Calculations on a N-for-O substitution (NO) in rock-salt magnesia (charge +2, spin 1/2, about C2v symmetry, nucleus: Mg with 5 O at 1.93 to 2.16 Å and 1 N at 1.98 Å, 1.98 Å from the atom with the most spin, mean of 2 alike) with r²SCAN on HSE06 geometries (remark: this charge is never the stable one) yield a quadrupole coupling eQVzz/h of ²⁵Mg of 11.3 MHz and a net spin on the atom (in its Voronoi cell) of -0.004 electrons.